DFT results

Formula; Symmetry; Case; Functional; Remark; Lowest principal component of the activation elastic dipole tensor, transition state minus the orientation average of the ground state (positive if the crystal expands) [eV]; Second-largest eigenvalue of the migration dipole tensor P_sad − ⟨P_gs⟩, ground state averaged over its orientations, positive sign for dilation [eV]; ΔP_max, largest principal elastic dipole of the transition state after subtracting the orientation-averaged ground-state dipole (positive for dilatation of the crystal) [eV]
zinc-blende GaP; -; diffusion of the Hf_Ga-v_Ga complex, path: the lowest for long-range travel, charge -2; GGA-PBEsol; "a rival form or path lies close; not checked against measurements"; -1.8; 3.3; 7.1
alpha-Al₂O₃; R-3c; interstitial manganese diffusion, path: the lowest for long-range travel within one plane, charge +1; HSE; "a change of spin could lower the barrier; a rival form or path lies close; the supercell may bias an open shell's anisotropy; not checked against measurements"; 5.9; 16.1; 21.6
α-BeO; -; interstitial sulfur diffusion, path: the lowest for long-range travel, charge -2; HSE; not checked against measurements; -10.2; -4.0; 25.8
cubic CaF₂; Fm-3m; diffusion of the Ga_Ca-v_Ca complex, path: the lowest for long-range travel, charge -1; GGA-PBEsol; "a rival form or path lies close; not checked against measurements"; -4.7; 4.9; 14.1
θ-TaN; P-6m2; diffusion of the Au_Ta-v_Ta complex, path: the lowest for long-range travel within one plane; RPBE; "a rival form or path lies close; not checked against measurements"; -4.3; -2.8; 12.9
tetragonal ZrSiO₄; I4₁/amd; interstitial arsenic diffusion, path: the lowest for long-range travel along one line, charge +3; HSE; "a rival form or path lies close; not checked against measurements"; -4.9; -0.6; 6.0
C-type Y₂O₃; -; diffusion of the Sc_Y-v_Y complex, path: the lowest for long-range travel, charge -3; HSE; "a rival form or path lies close; not checked against measurements"; 1.9; 9.9; 18.0
fcc Ag; -; diffusion of the Mn_Ag-v_Ag complex, path: the lowest for long-range travel; RPBE; "a rival form or path lies close; the same calculation in PBEsol missed its lab check"; 0.0; 0.8; 4.6
rutile SnO₂; P4₂/mnm; interstitial silver diffusion, path: the lowest for long-range travel along one line, charge +2; r²SCAN; "the supercell may bias an open shell's anisotropy; not checked against measurements"; -1.7; -0.4; -0.4
rutile GeO₂; -; interstitial bromine diffusion, path: the lowest for long-range travel along one line, charge +1; GGA-PBEsol; not checked against measurements; -12.1; -1.2; 8.5
cubic BAs; F-43m; Ru migration by the interstitial mechanism, path: the lowest for long-range travel, charge 0; HSE; not checked against measurements; -2.7; 4.9; 12.4
orthorhombic Si₂N₂O; Cmc2₁; interstitial phosphorus diffusion, path: the lowest for long-range travel along one line, charge +1; r²SCAN; not checked against measurements; -9.5; 0.0; 5.3